First-principles data

Calculations on a (111)-oriented surface of L12 Fe3Ga with r2SCAN meta-GGA (remark: on (111), next to Fe) yield a barrier to splitting adsorbed H2O in r2SCAN of 0.73 eV, a barrier to splitting gaseous H2O in r2SCAN of 0.41 eV, an energy of H2O's fragments side by side in r2SCAN of -1.33 eV and a transition-state energy for splitting H2O in r2SCAN of 0.412 eV.
Calculations on the (112) surface of ZrTa2B4 in Immm with r2SCAN meta-GGA (remark: on (112), O next to Ta, H to B and Ta) yield a barrier to splitting adsorbed H2O in r2SCAN of 0.36 eV and a transition-state energy for splitting H2O in r2SCAN of -0.759 eV.
With r2SCAN meta-GGA, we obtain for the (100) surface of MgZr3Zn4 in I4/mmm (remark: on (100), next to Zr) a barrier to splitting adsorbed H2O in r2SCAN of 0.47 eV and a transition-state energy for splitting H2O in r2SCAN of -0.486 eV.
Calculations on a (100)-oriented surface of Ta2NbPt3 in Pmma with r2SCAN meta-GGA (remark: on the NbPt side of (100), O next to Nb, H to Nb and Pt) yield a barrier to splitting adsorbed H2O in r2SCAN of 0.10 eV and a transition-state energy for splitting H2O in r2SCAN of -0.808 eV.
Calculations on a (010)-oriented surface of ScTa2C3 in Immm with r2SCAN meta-GGA (remark: on (010), O next to Sc, H to C and Sc) yield a barrier to splitting adsorbed H2O in r2SCAN of 0.31 eV and a transition-state energy for splitting H2O in r2SCAN of -0.374 eV.
Calculations on the (011) surface of Pt2PdSi in Pnma with r2SCAN meta-GGA (remark: on (011), O next to Si, H to Pt) yield a barrier to splitting adsorbed H2O in r2SCAN of 0.43 eV and a transition-state energy for splitting H2O in r2SCAN of -0.022 eV.
Calculations on a (221)-oriented surface of Mg2Pt5Ge in Cmmm with r2SCAN meta-GGA (remark: on (221), O next to Mg, H to Mg and Pt) yield a barrier to splitting adsorbed H2O in r2SCAN of 0.82 eV and a transition-state energy for splitting H2O in r2SCAN of -0.032 eV.
With r2SCAN meta-GGA, we obtain for the (11-21) surface of Pd2As in P-62m (remark: on the first side of (11−21), O next to As, H to Pd) a barrier to splitting adsorbed H2O in r2SCAN of 1.44 eV, a barrier to splitting gaseous H2O in r2SCAN of 1.13 eV, an energy of H2O's fragments side by side in r2SCAN of 0.10 eV and a transition-state energy for splitting H2O in r2SCAN of 1.131 eV.
With r2SCAN meta-GGA, we obtain for a (001)-oriented surface of TaNb2B4 in Immm (remark: on (001), O nearest to Nb, H to B) a barrier to splitting adsorbed H2O in r2SCAN of 0.07 eV and a transition-state energy for splitting H2O in r2SCAN of -0.808 eV.
Calculations on a (0001)-oriented surface of Ta2GaC MAX phase in P6_3/mmc with r2SCAN meta-GGA (remark: on the Ta side of (0001), next to Ta) yield a barrier to splitting adsorbed H2O in r2SCAN of 0.35 eV, an energy of H2O's fragments side by side in r2SCAN of -2.83 eV and a transition-state energy for splitting H2O in r2SCAN of -0.416 eV.
With r2SCAN meta-GGA, we obtain for a (111)-oriented surface of Li3Pb in Fm-3m (remark: on (111), O next to Li, H to Li and Pb) a barrier to splitting adsorbed H2O in r2SCAN of 0.41 eV, a transition-state energy for splitting H2O in r2SCAN of -0.42 eV and an energy of H2O's fragments side by side in r2SCAN of -1.63 eV.
With r2SCAN meta-GGA, we obtain for a (101)-oriented surface of L10 NiPt (remark: on (101), O next to Ni, H to Pt) a barrier to splitting adsorbed H2O in r2SCAN of 0.83 eV, a barrier to splitting gaseous H2O in r2SCAN of 0.32 eV and a transition-state energy for splitting H2O in r2SCAN of 0.323 eV.